Calculated properties

B8 magnesium telluride, element: Te by r2SCAN+rVV10, harmonic → RMS displacement of Te along one axis at 298 K (r2SCAN+rVV10) 0.098 angstrom
Cd2TeSe (#122), element: Te by r2SCAN+rVV10, harmonic → RMS displacement of Te along one axis at 298 K (r2SCAN+rVV10) 0.133 angstrom
TmScRh2Te2 (#122) by r2SCAN+rVV10, harmonic → RMS displacement of Te along one axis at 298 K (r2SCAN+rVV10) 0.068 angstrom
Cu2HgSnTe3S (#8) by r2SCAN+rVV10, harmonic → RMS displacement of Te along one axis at 298 K (r2SCAN+rVV10) 0.117 angstrom